When gaseous LaCp3(PMe3) is calculated with PBE0-D3(BJ), the shortest La-C distance (centre to ligand) is 2.818 Å, the longest La-C distance (centre to ligand) is 2.859 Å, the La-P distance (centre to ligand) is 3.067 Å, the intrinsic atomic orbital charge on the central La is 0.96 e and the Bader charge on the central La is 1.84 e.
We ran PBE0-D3(BJ) on gaseous LaCp2F and found that its shortest La-C distance (centre to ligand) is 2.808 Å, its longest La-C distance (centre to ligand) is 2.820 Å, its La-F distance (centre to ligand) is 2.117 Å, its intrinsic atomic orbital charge on the central La is 1.31 e and its Bader charge on the central La is 2.02 e.
When gaseous LaCp2Et is calculated with PBE0-D3(BJ), the shortest La-C distance (centre to ligand) is 2.484 Å, the longest La-C distance (centre to ligand) is 2.819 Å, the intrinsic atomic orbital charge on the central La is 1.14 e and the Bader charge on the central La is 1.86 e.
When gaseous La(EtCp)3 is calculated with PBE0-D3(BJ), the shortest La-C distance (centre to ligand) is 2.800 Å, the longest La-C distance (centre to ligand) is 2.836 Å, the intrinsic atomic orbital charge on the central La is 1.10 e and the Bader charge on the central La is 1.86 e.
When gaseous LaMe3⁺ (doublet, cation of: trimethyllanthanum) is calculated with ωB97X-D3(BJ), the shortest La-C distance (center to ligand) is 2.394 Å, the longest La-C distance (center to ligand) is 2.808 Å, the smallest C-La-C angle is 90 degrees and the largest C-La-C angle is 103 degrees.
When gaseous La(iPrCp)2⁻ (singlet, anion of: bis(isopropylcyclopentadienyl)lanthanum) is calculated with ωB97X-D3(BJ) (remark: a ground state's spin is unsure), the shortest La-C distance (center to ligand) is 2.790 Å, the longest La-C distance (center to ligand) is 2.831 Å and the iPrCp-La-iPrCp angle is 128 degrees.
When gaseous LaCp2Cl is calculated with PBE0-D3(BJ), the shortest La-C distance (centre to ligand) is 2.784 Å, the longest La-C distance (centre to ligand) is 2.796 Å, the La-Cl distance (centre to ligand) is 2.638 Å, the intrinsic atomic orbital charge on the central La is 1.17 e and the Bader charge on the central La is 1.95 e.
We ran PBE0-D3(BJ) on gaseous LaCp2(vinyl) and found that its shortest La-C distance (centre to ligand) is 2.441 Å, its longest La-C distance (centre to ligand) is 2.813 Å, its intrinsic atomic orbital charge on the central La is 1.09 e and its Bader charge on the central La is 1.86 e.